DFT results

Task: estimate the DFT (r2SCAN) result for Ti<sub>6</sub>Ga<sub>2</sub>O [No. 225].
Answer: average volume per atom 14.7 A^3/atom

Q: What does r2SCANh give for Al<sub>2</sub>Te<sub>4</sub>O<sub>11</sub> [No. 14]?
A: The average volume per atom is 14.2 A^3/atom.